## 211 MAX phase Ta2AlC, (10-11) top surface, current in that plane and perpendicular to [-12-10], single crystal with fully diffuse surfaces
r²SCAN + a Boltzmann size-effect model results
remark: not checked against measurements; its bulk resistivity comes from a calculation that missed its lab check
ρ_film (5 nm, 295 K): 98.6 μΩ·cm
ρ_film (10 nm, 295 K): 75.6 μΩ·cm
ρ_film (20 nm, 295 K): 62.8 μΩ·cm

## wurtzite GaN with 8.33% Be on the cation sublattice and 8.33% O on the anion sublattice, stress-free, one quasi-random Ga44Be4N44O4 cell
DFT (LDA) results
remark: not checked against measurements
basal-plane static dielectric constant at fixed strain: 10.13
ε_zz (static, z ∥ c) at constant strain: 11.06

## gaseous SiH2(OSiMe3)⁺, singlet, cation of: dihydrido(trimethylsiloxo)silicon
ωB97X-D3(BJ) results
Hirshfeld charge on the central silicon: 0.83 e
charge from Hirshfeld population analysis on each terminal H bound to the central Si: 0.01 e
Hirshfeld charge on the trimethylsiloxo ligand: 0.15 e

## Si(100)-(2×1), with one Cl on each dimer atom, Hf atom (in C11H13Hf; bonded to 11 C, and to Cl of the surface) of reacted HfCp2Me2 (split into C11H13ClHf (with Cl from the slab, with no bond to the surface) and CH3 (on Si)), coverage 0.85 per nm²
PBEsol ΔSCF on r²SCAN+rVV10 geometries results
remark: its lab check passed, but had no case like this; its calibration, in a metal, may not carry over; other products may be lower; less sure for a transition metal in a compound
BE(Hf 4f7/2) relative to E_vac of the surface prior to adsorption (single-line experimental calibration): 20.71 eV

## a-InGaZnO (In:Ga:Zn = 2:1:3), O atom (of those within 4 Å) whose 1s level changes most at interstitial H (charge -1)
r²SCAN ΔSCF results
remark: not checked against measurements; a learned potential made the glass; without the cell's charged background, about 0.2 eV higher per unit of positive charge; some sites aren't minima in HSE06; some sites include a lasting rearrangement of the glass; most sites probably have a lower form
site-averaged O 1s CLS (8 sites, site BE minus mean O BE in the defect-free film): -0.19 eV
ΔBE(O 1s) relative to the O mean in the defect-free film (min of 8 sites): -0.55 eV
O 1s BE shift vs. the defect-free film's O mean (highest of 8 sites): 0.34 eV

## Fe-doped monoclinic HfO2 (P21/c) with Fe on 12.5% of cation sites and charge-compensating vacancies on 3.12% of O sites, stress-free, one quasi-random Hf28Fe4O62 cell
r²SCAN+rVV10 results
remark: not checked against measurements
ΔE vs. Pca2_1: -43.0 meV per formula unit

## gaseous GaBr2I, name: dibromoiodogallium
ωB97M-V without VV10//ωB97X-D3(BJ) results
dipole moment: 0.62 D

## the gas-phase ion-pair formation e⁻ + CaMe2 → CaMe⁺ + CH3⁻ + e⁻
r²SCAN-D4//ωB97X-D3(BJ) results
remark: not checked against measurements
0 K thermochemical limit for the reaction: 7.47 eV

## CCHCCHCO adsorbed on the Ir (111) facet
optB88-vdW//rev-vdW-DF2 results
remark: the same calculation in rev-vdW-DF2 missed its lab check
energy of formation from CH4(g), H2O(g) and H2(g): 5.61 eV

## the gas-phase dissociation BEtCl2⁺ → BEtCl⁺ + Cl
ωB97M-V//ωB97X-D3(BJ) results
remark: not checked against measurements
dissociation energy at 0 K: 1.42 eV

## unsupported (101) thin film of polar orthorhombic HfO2 (space group Pmn21) with a thickness of 6 metal-atom layers, indexed on a 3.4 × 5.1 × 3.8 Å cell, with 1 × (OH⁻ added on the positive face and H⁺ added on the negative face) per 26 Å² cell, faces named by its polarization as cut
one-shot HSE06 on r²SCAN+rVV10 orbitals and geometries results
remark: not checked against measurements; the film left that phase as it relaxed, and what it became depends on the search
slab energy in excess of the bulk crystal and free H2O at 0 K, divided by the total area of both surfaces: 1.262 J/m²
E − E_ref (ref.: bulk monoclinic P21/c with isolated H2O at 0 K): 479.4 meV per cation

## α-cristobalite SiO2(101) with a single-silanol density of 4.9 nm⁻², band of the torsion of OH bonded to Si (the lower in wavenumber of 2 such; one mode per cell) at the reacting site after the step O-H* + SiPh(OMe)3 → O-SiPh(OMe)2* + MeOH, 1.6 nm² cell
rev-vdW-DF2 results
remark: such values missed their lab check in r2SCAN+rVV10; the product may have lower forms; less sure, as it couples to atoms that were held
harmonic frequency: 623 cm-1

## CHCHCO* → CCHCO* + H* on Rh(111)
RPBE//rev-vdW-DF2 results
activation energy from the adsorbed reactant: 0.57 eV

## gaseous Nb(NtBu)Cl, name: (tert-butylimido)chloroniobium
binary-encounter-Bethe (BEB) theory on Hartree-Fock orbitals with an ωB97M-V threshold results
remark: not checked against measurements; Hartree-Fock's electronic state may differ from DFT's
total electron impact ionisation cross-section at 50 eV: 19.6 Å²
total electron impact ionisation cross-section at 70 eV: 20.6 Å²
total electron impact ionisation cross-section at 100 eV: 20.0 Å²
total electron impact ionisation cross-section at 200 eV: 15.7 Å²
total electron impact ionisation cross-section at 500 eV: 9.18 Å²
total electron impact ionisation cross-section at 1000 eV: 5.55 Å²

## β-Si3N4(0001) surface with 6.0 NH2 groups and 6.0 NH groups per nm², etch step (*N)2(*NH)Ge(NH2) + HF(g) + H2O(g) → (*N)2(*NH)GeF + H2O(g) + NH3(g) (HF replacing NH2, with H2O as the proton's relay; Ge in place of the reacting Si atom), 1.50 nm² cell
HSE06-D3(BJ)//r²SCAN+rVV10 with a CCSD(T) cluster correction results
remark: not checked against measurements
total binding energy of the two coadsorbed reactants relative to the free molecules and surface (negative if bound): -1.17 eV
overall reaction energy (isolated reactants to isolated products): -0.52 eV
energy of reaction from infinitely separated reactants to surface-bound products prior to desorption: -1.23 eV
energy to remove the two co-adsorbed product molecules to the gas phase: 0.71 eV

## a-InGaZnO (In:Ga:Zn = 3:1:2), In atom (bonded to 6 O at 2.14 to 2.37 Å), defect-free, quenched sample 5
r²SCAN with semicore states results
remark: such values missed their lab check, which had only other elements; a learned potential made the glass; the sign means little, as η is near 1
¹¹⁵In quadrupolar coupling constant C_Q: -206 MHz

## low-density a-InGaZnO4 model with ρ = 5.53 g·cm⁻³, O atom (bonded to 3 In; 2.68 Å from the defect) at an O vacancy holding one H (charge +1; as H on metal; the missing O was bonded to 3 In and 1 Ga; nearest metals Ga at 1.9 Å, In at 2.5 Å, In at 2.5 Å, In at 2.6 Å and Ga at 3.3 Å)
DFT-r2SCAN results
remark: such values missed their lab check; a learned potential made the glass
¹⁷O C_Q: 3.27 MHz
quadrupole asymmetry parameter η: 0.13

## wurtzite ZnO (P63mc), Na on Zn's site next to interstitial H, charge 0, Cs symmetry
DFT-r2SCAN results
H–O bond length at the defect: 0.974 Å
H···O distance from the defect H atom to the nearest acceptor it points toward: 2.169 Å
total spin moment m_spin: 0 μ_B

## gas-phase dissociation Si(NMe2)3(NEtMe)⁺ → Si(NMe2)2(NEtMe)⁺ + NMe2
ωB97M-V//ωB97X-D3(BJ) results
remark: not checked against measurements
dissociation energy at 0 K: 1.82 eV

## W substituted at the Ta position in non-crystalline Ni50Ta50, mean over sites
RPBE on r²SCAN geometries results
remark: not checked against measurements; a learned potential made the glass; only 2 sites gave a value
ΔE_sub, reference: bulk W, bulk Ta: 0.28 eV

## gaseous ZrCl3(OMe)⁻, doublet, anion of: trichloro(methoxo)zirconium
ωB97X-D3(BJ) results
Hirshfeld charge on Zr: 0.40 e
Hirshfeld net atomic charge on each chlorine: -0.37 e
Hirshfeld fragment charge of CH3O: -0.29 e
Hirshfeld spin density on Zr: 0.84
integrated spin density on each Cl atom (Hirshfeld partitioning): 0.04
Hirshfeld spin population on the methoxo ligand: 0.04

## single Br-for-Al substitution 4.2 Å under the mixed Al–Ru termination of RuAl(110)
BEEF-vdW on rescaled rev-vdW-DF2 geometries results
remark: the same calculation in rev-vdW-DF2 missed its lab check on pure metals
Br-for-Al substitutional energy with μ(Br) = E(HBr, gas) − ½E(H2, gas) and μ(Al) = E(solid Al) per atom: 4.72 eV

## a-InGaZnO (In:Ga:Zn = 10:1:1), In atom (bonded to 5 O; 2.52 Å from the defect) at an O vacancy (charge 0; the missing O was bonded to 4 In; nearest metals In at 2.0 Å, In at 2.0 Å, In at 2.5 Å, In at 3.0 Å and Zn at 3.4 Å)
DFT-r2SCAN results
remark: such values missed their lab check, which had only other elements; a learned potential made the glass; it may ionize in a larger cell
¹¹⁵In quadrupolar coupling constant C_Q: -361 MHz
quadrupole asymmetry parameter η: 0.32

## amorphous indium-zinc oxide (1:3 In:Zn), 12 O atoms (those within 4 Å of the defect) at an O vacancy holding one H (charge +1; as H on metal; the missing O was bonded to 1 In and 3 Zn; nearest metals In at 1.9 Å, Zn at 2.0 Å, Zn at 2.0 Å, Zn at 2.3 Å and Zn at 3.4 Å)
DFT-r2SCAN results
remark: not checked against measurements; a learned potential made the glass; includes a lasting rearrangement of the glass; without the cell's charged background, about 0.2 eV higher per unit of positive charge
site-averaged initial-state O 1s CLBE shift relative to the same sites without the defect: 0.09 eV

## 4-layer WSe2 with AbA CaC AbA BcB stacking, sites lettered from the bottom, anions in capitals
optB86b-vdW results
remark: not checked against measurements
interplanar spacing across the van der Waals gap between layers 1 and 2 from the bottom: 3.200 Å
interplanar spacing across the van der Waals gap between layers 2 and 3 from the bottom: 3.199 Å
interplanar spacing across the van der Waals gap between layers 3 and 4 from the bottom: 3.199 Å

## a free-standing (-111) film of 5 cation layers cut from monoclinic (P21/c) ZrO2, with 4 × (O replaced by 2 F) on each face per 44 Å² cell
one-shot HSE06 on r²SCAN+rVV10 orbitals and geometries results
remark: this method missed its lab check; the k-mesh can miss a band edge
mean bulk-based ionization potential (IP) of the top and bottom surfaces: 10.49 eV

## [Ru(SO4)(H2O)5] species in an aqueous medium, octahedral, singlet, ligand bound by 1 sulfuryl O; ligand, in any protonation state: sulfate
ωB97M-V/SMD//B3LYP-D4 with no outer waters results
remark: a structure keeps a stray imaginary mode
Wiberg bond order from Ru to the ligand's sulfuryl O: 0.34
minimum Ru–water Wiberg bond order: 0.27
WBI_max(Ru–OH₂): 0.31

## bare W(110), reaction Mo(NMe2)4 → C8H23MoN4* + H* (by C-H scission; Mo(NMe2)4 = tetrakis(dimethylamido)molybdenum) at a full inhibitor layer of (dimethylamino)trimethylsilane (bound by SiMe3(NMe2) → SiC5H14N* + ½ H2; 2.0 per nm²), 1.48 nm² cell
rev-vdW-DF2//r²SCAN+rVV10 results
remark: not checked against measurements; a product has no bond to the surface, and might desorb
reaction energy from the separated reactants to the adsorbed products: -0.59 eV

## the gas-phase reaction SiH3(NsBu2) + HF → SiH3F + HNsBu2
ωB97M-V//PBE0-D3(BJ) results
remark: not checked against measurements; the barrier from the reactants' complex may be much higher
one-step enthalpic barrier at 298 K, measured from the isolated reactants: 3.0 kJ mol⁻¹
G_TS − ΣG(separated reactants) at 298 K and 1 bar, one step: 53 kJ mol⁻¹
G_TS − ΣG(separated reactants) at 500 K and 1 bar, one step: 86 kJ mol⁻¹
G_TS − ΣG(separated reactants) at 700 K and 1 bar, one step: 120 kJ mol⁻¹

## O_i in a-In-Ga-Zn-O (In:Ga:Zn = 1:1:4), at a site where it rests at charge 0 as a peroxide ion, with O bonded to Zn at 1.94 Å, Zn at 1.94 Å, In at 2.54 Å, and O bonded to In at 2.12 Å, Zn at 2.21 Å
DFT-HSE06 results
remark: a learned potential made the glass; not checked against measurements, and a related check on crystals missed; a single hole may be bound too weakly; one site in one model; a lower form of another sort isn't counted
correlation energy U including structural relaxation: -1.03 eV

## Al atom inserted into amorphous HfSiO4, charge +3, mean over cells' lowest sites
DFT-r2SCAN results
remark: a learned potential made the glass
atoms-in-molecules (AIM) charge on Al: 2.59 e
total magnetization: 0 μ_B

## w-CoO(0001) with a bridging OH density of 5.7 × 10¹⁴ cm⁻² (Co native oxide model), reaction O-H* + Hf(NEtMe)4 → O-Hf(NEtMe)3* + HNEtMe (Hf(NEtMe)4 = tetrakis(ethylmethylamido)hafnium), 1.40 nm² cell
r²SCAN+rVV10 results
remark: this method missed its lab check on barriers
ΔE_TS (vs. separated reactants): -2.26 eV